Simulation summary

InB2P2Sb (P3m1) by HISS -> bulk modulus K 106 GPa